crystal of WS$_{2}$ grown at anion share 0.85 and a temperature of 1100 °C, with niobium doping of 10^20.61 per cm³ by our DFT code (r2SCAN) (remark: in holes, at the solubility limit) -> log10 of the doping limit per cm³ 20.87
4H polytype of SiC containing 10^20.2 Al dopant atoms/cm³ after 2200 °C growth in a 10^−1 bar hydrogen ambient with anion share 1 followed by annealing at 1200 °C by HSE06 defect energies in mass action (remark: hydrogen from H2 or its compound with the anion, whichever gives it the lower chemical potential; in holes, at the solubility limit) -> log10 of the doping limit per cm³ 19.38
crystal of GaAs grown at anion share 0.55 and a temperature of 800 °C, with beryllium doping of 10^19.8 per cm³ by HSE (33% exact exchange) defect energies in mass action (remark: in holes, at the solubility limit) -> log10 of the doping limit per cm³ 20.03
crystal of SnS grown at anion share 1 and a temperature of 400 °C, with sodium doping of 10^19 per cm³ by VASP (PBEsol) (remark: in holes, at the solubility limit) -> log10 of the doping limit per cm³ 20.31